Simulation summary

Within DFT-PBEsol, cubic ZnO<sub>2</sub> [Pa-3] (uniaxial [110] strain of +3%) is found to have a median energy of the optical transitions of 9.040 eV, an energy relative to the unstrained cell of 4.477 meV/atom and a uniaxial stress, positive in tension of 5.065 GPa.
Within HSEsol, beta-SnS [Cmcm] (+1.6% uniaxial strain along [010]) is found to have a median energy of the optical transitions of 3.062 eV.
CsAlSe2 [Immm] (at 8 GPa) was studied in DFT (LDA), where its median energy of the optical transitions equals 6.059 eV.
HgBrI [Cmc21] was studied in HSE06+BSE, where its median energy of the optical transitions equals 5.883 eV.
orthorhombic CdPbMg<sub>2</sub>O<sub>4</sub> [Pmm2] was studied in rev-vdW-DF2, where its median energy of the optical transitions equals 5.348 eV.
Within DFT-PBEsol, KNbO3 [Pm-3m] (+3% uniaxial strain along [001], other dimensions held) is found to have a median energy of the optical transitions of 4.827 eV, an energy relative to the unstrained cell of 12.94 meV/atom and a uniaxial stress, positive in tension of 10.68 GPa.
monoclinic Na<sub>4</sub>AlGaF<sub>10</sub> [C2/m] was studied in DFT-r2SCAN, where its median energy of the optical transitions equals 16.44 eV.
Within DFT-PBEsol, La2Hf2O5Se2 [I4/mmm] is found to have a median energy of the optical transitions of 6.302 eV.
K2NiF4-type Ca2GeO4 [I4/mmm] was studied in DFT-PBEsol, where its median energy of the optical transitions equals 8.895 eV.
monoclinic PbGe<sub>2</sub>Br<sub>6</sub> [C2/m] was studied in r2SCAN+rVV10, where its median energy of the optical transitions equals 5.372 eV.
Within TM, tetragonal ZnSeO<sub>4</sub> [I4<sub>1</sub>/a] (uniaxial [100] strain of +1.5%) is found to have a median energy of the optical transitions of 8.990 eV.
Within HSE06+BSE, alpha-AgAlO<sub>2</sub> (uniaxial [11-20] strain of -1.5%) is found to have a median energy of the optical transitions of 5.328 eV.
tetragonal HfV<sub>2</sub>WO<sub>10</sub> [P4] (pressurized to 10 GPa) was studied in DFT-PBEsol, where its median energy of the optical transitions equals 5.546 eV.
Within M11-L, Ga4Al4P5As3 [Pmm2] (at 8 GPa) is found to have a median energy of the optical transitions of 5.086 eV.
tetragonal K<sub>2</sub>FeFCl<sub>4</sub> [P4/mmm] was studied in DFT-PBEsol (remark: not the ground state; doubtful: two programs disagree under PBEsol), where its median energy of the optical transitions equals 8.409 eV.
gamma-TeO<sub>2</sub> (uniaxial [001] strain of +1%) was studied in HSE06+BSE, where its median energy of the optical transitions equals 6.206 eV.
orthorhombic ordered Cd<sub>0.25</sub>Mg<sub>0.75</sub>Se [Pmm2] was studied in HLE17, where its median energy of the optical transitions equals 6.857 eV.
rhombohedral TiZr<sub>3</sub>S<sub>6</sub>Se<sub>2</sub> [R-3m] was studied in DFT-r2SCAN, where its median energy of the optical transitions equals 2.789 eV.
tetragonal MgC<sub>2</sub> [P4<sub>2</sub>/mnm] (-0.8% equibiaxial strain in (001)) was studied in DFT-r2SCAN, where its median energy of the optical transitions equals 7.069 eV, its energy relative to the unstrained cell equals 1.257 meV/atom and its mean in-plane stress, positive in tension equals -1.960 GPa.
Within DFT-PBEsol, tetragonal MgCd<sub>2</sub>Zn<sub>2</sub>O<sub>5</sub> [I-4m2] (+1.6% biaxial strain in (001), no Poisson relaxation) is found to have a median energy of the optical transitions of 3.776 eV, an energy relative to the unstrained cell of 4.846 meV/atom and a mean in-plane stress, positive in tension of 3.756 GPa.
Within mBEEF, Li2AgAsSeS3 [Cm] is found to have a median energy of the optical transitions of 5.589 eV.
SeOCl2 [P21/m] (at 2 GPa) was studied in HSE06+BSE, where its median energy of the optical transitions equals 7.853 eV.
chalcopyrite CuBSe<sub>2</sub> (-1.5% equibiaxial strain in (001)) was studied in SOGGA11, where its median energy of the optical transitions equals 4.376 eV, its energy relative to the unstrained cell equals 3.159 meV/atom and its mean in-plane stress, positive in tension equals -1.933 GPa.
Within HSE06+BSE, orthorhombic S [Cmcm] is found to have a median energy of the optical transitions of 2.899 eV.
cubic MgHfPb<sub>2</sub>O<sub>6</sub> [F-43m] was studied in DFT-r2SCAN, where its median energy of the optical transitions equals 6.673 eV.
hexagonal CdZnSSe [P6<sub>3</sub>mc] was studied in HSE06+BSE, where its median energy of the optical transitions equals 5.218 eV.
Within r2SCAN+D3(BJ), orthorhombic HfO<sub>3</sub> [Cmcm] (-1% equibiaxial strain in (010)) is found to have a median energy of the optical transitions of 10.16 eV, an energy relative to the unstrained cell of 2.865 meV/atom and a mean in-plane stress, positive in tension of -3.662 GPa.
Within DFT-r2SCAN, cubic BN [F-43m] is found to have a median energy of the optical transitions of 13.06 eV.
Within LAK, tetragonal CO<sub>2</sub> [P4<sub>2</sub>/mnm] (pressurized to 4 GPa) is found to have a median energy of the optical transitions of 10.33 eV.
orthorhombic PbGe<sub>2</sub>Si<sub>5</sub> [Pmm2] was studied in DFT-r2SCAN, where its median energy of the optical transitions equals 3.612 eV.
trigonal LaBiAl<sub>2</sub>O<sub>6</sub> [P-3m1] (at the lattice parameters of LaYAl<sub>2</sub>O<sub>6</sub>) was studied in DFT-r2SCAN, where its median energy of the optical transitions equals 8.784 eV.
Within rVV10, rhombohedral CO<sub>14</sub> [R-3m] is found to have a median energy of the optical transitions of 8.272 eV.